Q: What does HSE06 hybrid DFT give for interstitial H near the interface of Al2O3 on Al0.25Ga0.75N(0001) (4.6 Å into the Al0.25Ga0.75N from interface 1, the Ga face, (0001), of Al0.25Ga0.75N against Al2O3, bonded to 1 N at charge +1, bonded to 1 Al + 2 Ga at charge -1, Fermi level at the VBM of Al0.25Ga0.75N, against H2 molecules) (remark: one site in one model; the H stays a proton, with its electrons on the stack's own atoms; not checked against measurements)?
A: The formation energy of the defect with charge q = 0 is 2.86 eV.

Q: What does HSE06 (relaxed in HSE06) give for F on O's site in amorphous In-Ga-Zn oxide (In:Ga:Zn = 2:1:3) (mean over sites, Fermi level at the conduction band minimum, against ½F2 and ½O2) (remark: a learned potential made the glass; not checked against measurements; some of its traps are shallow in r2SCAN, and may ionise in a larger cell)?
A: The formation energy at charge -1 is 0.68 eV.

Task: estimate the RPBE//rev-vdW-DF2 result for RhCl on the (111) surface of rhodium precovered with 6.0 oxygen atoms per nm² (1.01 nm² cell) (remark: the same calculation in rev-vdW-DF2 missed its lab check on clean surfaces).
Answer: reaction energy of formation from solid rhodium, gaseous HCl and gaseous H2 0.71 eV and adsorption energy penalty vs. the clean surface (positive = weaker binding) 0.17 eV

Task: estimate the r2SCAN+rVV10//rev-vdW-DF2 result for Ti(C2H5)F3 adsorbed on Al-terminated γ-TiAl(110) (remark: the same calculation in rev-vdW-DF2 missed its lab check; the slab's lower magnetic state isn't used).
Answer: ΔE_form (ref. Ti(s), CH4(g), HF(g), H2(g)) -5.76 eV

Task: estimate the HISS result for an O vacancy near the monoclinic-HfO2(001)/amorphous-SiO2 interface (3.4 Å into the monoclinic HfO2 from interface 1, at a site bonded to 3 Hf, Fermi level at the VBM of monoclinic HfO2, against O2 molecules) (remark: one site in one model; the defect moves or rebonds away from this site; not checked against measurements).
Answer: formation energy of the defect with charge q = +2 -3.26 eV

Task: estimate the rev-vdW-DF2 result for CH2NCH on Cu(111) (remark: this method missed its lab check).
Answer: E_form (ref. CH4(g), NH3(g), H2(g)) 3.93 eV

Task: estimate the r2SCAN+rVV10//rev-vdW-DF2 result for AlH2(N(CH3)3) adsorbed on the W (110) facet (remark: the same calculation in rev-vdW-DF2 missed its lab check; some starts fell apart, so it may be short-lived).
Answer: ΔE_form (ref. Al(s), CH4(g), NH3(g), H2(g)) -0.77 eV

Task: estimate the HSE06 (relaxed in HSE06) result for one added water molecule (whole or as two hydroxyls) in amorphous In-Zn oxide (In:Zn = 1:1) (mean over sites beside voids, Fermi level at the conduction band minimum, against water vapour) (remark: a learned potential made the glass; not checked against measurements, and a related check on crystals missed; without dispersion).
Answer: formation energy (charge 0, as two hydroxyls) -0.88 eV and formation energy (charge 0, as a whole molecule) -0.22 eV